DFT results

Within PBEsol+D3(BJ), Zn2CdS2Se (P6_3mc, no. 186) is found to have a calculated widest gap near the Fermi level of 1.196 eV and a calculated gap between filled and empty levels of 1.196 eV. The (100) surface of MoAl4 (I4/m) (6.5 Å film) was studied in HSE06 hybrid DFT, where its work function equals 4.70 eV. A 2D sheet of SnAs was studied in DFT (PBEsol), where its electron affinity equals 4.14 eV. Within r2SCAN meta-GGA, the neutral Va_Fe defect (site 1 of 5) in AlFe14Si (P4/mmm, no. 123) (32-atom host supercell) is found to have a mean outward shift of the defect site's first shell of neighbours of -0.096 Å and a largest shift of a host atom of 0.096 Å. Mo2VNbB4 (Amm2, no. 38) was studied in HISS, where its density of states within about 0.2 eV of the Fermi level equals 0.327 states/eV per atom. Within r2SCAN meta-GGA, the Sn_Sb defect in ScYSb2 (R-3m, no. 166) (substituted fraction x = 1/14) is found to have a density of states within about 0.4 eV of the Fermi level of 0.195 states/eV per atom. Tl2KCsSe4 (I422, no. 97) was studied in DFT-LDA, where its formation energy equals -0.75 eV/atom. Within SevenNet-0 (machine-learned potential), Nb2GaInO8 (P2, no. 3) is found to have a bulk modulus of 164 GPa. Within r2SCAN+SOC, the Se_S defect in LiCNS (Pnma, no. 62) (substituted fraction x = 1/16) is found to have a calculated widest gap near the Fermi level of 3.964 eV and a calculated gap between filled and empty levels of 3.964 eV. Within r2SCAN meta-GGA, the Pb_W defect in scheelite-type WBaO4 (I4_1/a, no. 88) (12.5% Pb substitution) is found to have a net spin moment of the cell of 1.999 μB and a largest spin moment on one atom of 0.523 μB. Within HSE06 hybrid DFT, the C_O defect (next to 4 Y) in Mo2Y2O7 (I4_1/amd, no. 141) (substituted fraction x = 1/28) is found to have a net spin moment of the cell of 14 μB and a largest spin moment on one atom of 1.136 μB. Within HSE06 hybrid DFT, the (101) facet of SnCoTi4 (P4/mcc, no. 124) (film thickness 4.0 Å) is found to have a density of states within about 0.2 eV of the Fermi level of 0.516 states/eV per atom. The Zn_Ge defect in Cu5Ge (R32, no. 155) (substituted fraction x = 1/4) was studied in PBEsol+D3(BJ), where its density of states within about 0.4 eV of the Fermi level equals 0.270 states/eV per atom. BiCoLa4Sb (Amm2, no. 38) was studied in PBEsol+DMFT, where its largest lasting moment of a d shell in the paramagnet equals 0.063 μB, its largest instantaneous moment of a d shell equals 1.377 μB and its mass enhancement of the quasiparticles equals 1.037. Within r2SCAN meta-GGA, a slab cut parallel to the (110) plane of SnPd2Ti (~9 Å thick) is found to have a density of states within about 0.2 eV of the Fermi level of 0.824 states/eV per atom. Within HSE06 hybrid DFT, Mn substituting for Zn in LiNbO3-type ZnGeO3 (R3c) (1 in 8) is found to have a lattice constant a of 5.026 Å, a lattice constant c of 13.05 Å, a mean distance from the doped site to its 3 nearest neighbours of 2.039 Å and a change in volume per atom of 0.517 %.